HSE06 gives ordered Na0.5Li0.5CaAs0.5P0.5 (No. 25) ((1,1) superlattice) a calculated band gap of 2.37 eV. BLYP+D3 predicts that F (No. 166) (at 6 GPa) has a calculated smallest direct gap of 1.286 eV. r2SCAN+SOC gives Ti3MoAl2 (P-3m1) a calculated band gap of 0.00 eV. r2SCAN+D3(BJ) gives InAlS3 (No. 160) (+0.75% isotropic strain within the (0001) plane) a volume of 21.9 Å³ per atom. r2SCAN+D4 gives CuPS3 (P42/mnm) (+2.4% uniaxial strain along [001]) (remark: without LO-TO splitting) a top optical phonon of 570 cm⁻¹. r²SCAN gives ordered Cs2NaAs0.5P0.5 (No. 187) a hole mass (harmonic mean over directions) of 2.659 m_e. r2SCAN+rVV10+SOC gives Be2CdPbSe4 (No. 82) a volume of 23.4 Å³ per atom. PBEsol gives ordered Ta0.5Nb0.5CoSi (No. 115) (+0.75% isotropic strain within the (001) plane) a lowest optical phonon at the zone centre (negative if imaginary) of 147.8 cm⁻¹. HSE06 gives ordered NbMo2.5W0.5 (No. 139) a volume of 16.0 Å³ per atom. r²SCAN gives MoAs (No. 187) (-3% axial strain along [0001] at fixed cross-section) a density of states within about 0.2 eV of the Fermi level of 0.456 states/eV per atom, a mean Fermi velocity of 5.368 10⁵ m/s, a Drude plasma energy (mean over directions) of 5.001 eV, a Drude plasma energy (in the basal plane) of 4.779 eV, a Drude plasma energy (along c) of 5.416 eV and a resistivity times mean free path, ρλ (mean over directions) of 12.19 10⁻¹⁶ Ω m². PET-OMAD-S (machine-learned potential) gives TaMoRu3Ag3 (No. 187) a volume of 15.0 Å³ per atom. r²SCAN predicts that NbPO5 (P4/nmm) has a density of 3.983 g/cm³, a mean distance to the nearest neighbour of 1.594 Å, a lattice constant a of 6.436 Å, a lattice constant c of 4.104 Å and a mean distance from the P site to its 4 nearest neighbours of 1.528 Å. PET-OMat-S (machine-learned potential) gives Al3P2As (No. 119) (-0.5% isotropic strain within the (110) plane) an energy relative to the unstrained cell of 0.420 meV/atom and a mean in-plane stress, positive in tension of -0.614 GPa. HSE06 gives La2InSi2 (No. 71) a density of states within about 0.2 eV of the Fermi level of 0.460 states/eV per atom. HSE06 predicts that Mn2OsAl3 (No. 123) (remark: doubtful) has a lowest optical phonon at the zone centre (negative if imaginary) of 111.5 cm⁻¹. SevenNet-0 (machine-learned potential) gives LuWF6 (No. 225) a volume of 19.1 Å³ per atom. HSE06 gives GaAsO4 (No. 20) a calculated band gap of 5.32 eV. HSE06 predicts that Ra2AuInO4 (No. 123) (+1.5% biaxial (110) strain at constant perpendicular cell length) has a calculated smallest direct gap of 2.655 eV, an energy relative to the unstrained cell of 5.467 meV/atom and a mean in-plane stress, positive in tension of 2.971 GPa. PBEsol gives ZrAu2In (No. 47) a lowest optical phonon at the zone centre (negative if imaginary) of 56.55 cm⁻¹. PBEsol gives thortveitite-type In2Si2O7 an energy of formation of -2.35 eV per atom. mBEEF predicts that NbTiC (No. 129) has an energy of formation of -0.51 eV per atom. r²SCAN gives Al3GaN2AsP (No. 8) a mean distance from As to its 4 nearest neighbours of 2.343 Å and a mean distance from P to its 4 nearest neighbours of 2.305 Å. rVV10 predicts that 2H graphite (C) (uniaxial strain ε = -1% along [1-100]) has a lowest optical phonon at the zone centre (negative if imaginary) of 54.39 cm⁻¹. r2SCAN+D3(BJ)-ATM predicts that stannite Zn2CuInS4 (No. 121) has a volume of 20.1 Å³ per atom.